bcc Mo Σ5 (210)[001] symmetrical tilt grain boundary containing Cl, 1.13 solute atoms per nm²; RPBE (remark: the same calculation in r2SCAN missed its lab check); energy change on moving the solute from its most stable bulk Mo site to the most stable segregation site (negative if bound): -2.34 eV